r²SCAN+rVV10 gives a Cl atom (bonded to 3 Rh of the surface) of reacted SiHCl3 (split into Cl2Si (on Rh), H (on Rh) and Cl (on Rh)) on adsorbate-free Rh(111) (coverage 1.01 per nm²) (remark: other products may be lower) a shortest Cl–Rh bond length to the surface of 2.40 Å, a max. Cl-Rh bond length (adsorbate-substrate) of 2.44 Å and a height above the topmost non-hydrogen atom of the adsorbate-free surface of 1.9 Å. RPBE gives an fcc Cu bicrystal with substitutional S at its Σ5 (210)[001] symmetric tilt boundary (one S atom per 0.14 nm² of boundary, pulled along its normal at 0 K with the lateral lattice held, 30-site bicrystal 3.6 Å across at its narrowest with boundaries 12 Å apart, strain counted from the clean bicrystal's length, tension positive) a normal stress σn (ε = 15%) of 5.2 GPa, a normal stress σn (ε = 18%) of 7.7 GPa, a normal stress σn (ε = 21%) of 9.6 GPa and a normal stress σn (ε = 21.75%) of 9.9 GPa. DFT-HSE06 gives a complex of a selenium substitutional and a tellurium substitutional in Si (in its lowest form at each charge) a CTL (+2/+1) referenced to the valence band edge, cell volume changed hydrostatically by -1.5% of 0.747 eV, a CTL (+2/+1) referenced to the valence band edge, cell volume changed hydrostatically by +1.5% of 0.768 eV, a charge transition level ε(+2/+1) relative to the VBM at -2% biaxial strain in the (001) plane, most favorable defect orientation of 0.597 eV, a charge transition level ε(+2/+1) relative to the VBM at +2% biaxial strain in the (001) plane, most favorable defect orientation of 0.555 eV, a CTL (+2/+1) from the valence band edge at -1% strain, [110] uniaxial loading, most favourable orientation of 0.684 eV and a CTL (+2/+1) from the valence band edge at +1% strain, [110] uniaxial loading, most favourable orientation of 0.733 eV. LDA on r²SCAN+rVV10 geometries gives a wurtzite Al₀.₆₇Sc₀.₃₃N(0001) film sandwiched between two Pt(111) electrodes under short-circuit boundary conditions (8 cation planes thick, ordered alloy with zigzag chains of the rarer cation, fcc Pt strained to fit the film, abrupt single-domain model, with 1 N removed and 1 O added for each outermost cation at its top interface, polarized toward the top interface) (remark: the same calculation in HSE06 missed its lab check; a band edge is near the Fermi level in r2SCAN+rVV10, so carriers may spill into the film) an electron SBH at the interface on the tail side of the polarization vector of 1.24 eV, an electron injection barrier at the electrode to which the polarization points of -0.26 eV, a hole barrier height for polarization directed away from the interface of 1.05 eV and a hole Schottky barrier height with polarization pointing toward the interface of 2.56 eV. ωB97X-D3(BJ) predicts that gaseous SiI(N(CH3)2)3 has a dipole moment of 3.03 D. ωB97M-V/SMD//B3LYP-D4 with 12 explicit outer waters gives the deprotonation of [Ru(C₂O₄)(H₂O)₄] to [Ru(C₂O₄)(OH)(H₂O)₃]⁻ and H⁺ in aqueous solution (ligand, in any protonation state: oxalate) (remark: this method missed its lab check; the method's mean absolute error on like measurements is 1.6 log units) an acid dissociation exponent at 25 °C of 9.4 and a ΔG°_rxn(25 °C) of 53.9 kJ/mol. r²SCAN+rVV10 gives a surface Ge atom (bonded to 2 Ge; 0.4 Å above the adsorbate-free surface's top heavy atom) beside intact adsorbed CH2 on Si0.5Ge0.5(100)-(2×1), with one H on each dimer atom (coverage 0.82 per nm²) (remark: one random arrangement of the alloy; partly dissociated, with a bond stretched by over 18%; at best metastable, as a reacted form is lower; a bond of the surface opens) a minimum bond distance r_min(Ge–Ge) of 2.51 Å and a longest Ge–Ge bond of 2.52 Å. DFT-r2SCAN gives a freestanding 1.79 nm thick membrane with (001) surface orientation, made of PtSi [Pnma] (24 atomic layers, both faces Si-terminated and cut 0.66 Å above the next Pt layer) a Fermi-level DOS per atom of 0.222 states/(eV atom). r²SCAN+rVV10 predicts that a top Al atom (originally bonded to 6 F) carrying 3 OH (the surface has 3 F fewer) on six-coordinate site of α-AlF₃(01-12) (1.92 nm² cell) (remark: a state may be metastable) has a net Bader charge on the Al atom of 2.62 e, a total Bader charge on the ligands of -2.55 e, a displacement of the Al atom away from the surface of -0.22 Å, a shortest surface bond of the Al atom of 1.78 Å and a number of bonds still linking the Al atom to the surface of 2. PBEsol on r²SCAN geometries gives La dissolved in Al₃Ru₂ [I4/mmm] (rich limits set by the pure elements or spontaneous vacancies, ignoring other compounds) (remark: the same calculation in r2SCAN missed its lab check) a Q (V_Ru mechanism, equilibrium, Ru-rich, from the most stable site) of 7.04 eV, a Ru-rich equilibrium activation enthalpy of diffusion via V_Al, with its most stable site as the zero of energy of 2.97 eV, an Al-rich equilibrium activation enthalpy of diffusion via V_Ru, with its most stable site as the zero of energy of 3.12 eV and a Q (V_Al mechanism, equilibrium, Al-rich, from the most stable site) of 4.63 eV. LAK on r²SCAN geometries predicts that an O atom (bonded to 3 Ga; 2.60 Å from the defect) at interstitial H (charge -1; as a hydroxyl; nearest metals Ga at 2.4 Å, Ga at 2.5 Å, Ga at 2.8 Å, Ga at 3.0 Å and Ga at 3.2 Å) in amorphous oxide of Ga and Zn in the atomic ratio 5:1 (remark: such values missed their lab check; a learned potential made the glass; metals trap two of the electrons; includes a lasting rearrangement of the glass) has a ¹⁷O quadrupole coupling constant (C_Q) of 4.41 MHz. DFT-r2SCAN gives an O atom (bonded to 1 In and 2 Ga; to 2 In and 2 Ga without the defect; 2.46 Å from the defect) at an O vacancy (charge 0; the missing O was bonded to 1 In, 2 Ga and 1 Zn; nearest metals Ga at 1.5 Å, Zn at 1.8 Å, In at 2.3 Å, Ga at 2.8 Å and Zn at 3.1 Å) in amorphous mixed oxide of indium, gallium and zinc in the atomic proportions 1:4:1 (remark: such values missed their lab check; a learned potential made the glass) a ¹⁷O quadrupole coupling constant (C_Q) of 4.54 MHz and a quadrupole asymmetry parameter η of 0.46.